Calculated properties

## NbAu₃Te₄ (P4̄3m)
r²SCAN results
mass density: 8.01 g/cm3
energy relative to the most stable decomposition products: -41 meV atom⁻¹
cohesive energy: 3.52 eV per atom